Task: estimate the r2SCAN meta-GGA result for Si_Ti in an amorphous-HfO2 stack between TiN(001) electrodes carrying 5.2×10¹⁴ additional O per cm² (0.9 angstrom from the electrode's outer atomic plane at interface no. 1, bonding partners 5 N and 1 O, 8.6×10¹³ per square centimetre) (remark: one site in one model; the defect moves or rebonds away from this site; includes another atom's leaving its site; not checked against measurements).
Answer: formation energy with the Fermi level aligned to that of the electrode, using Si and hcp Ti as reference states 1.18 eV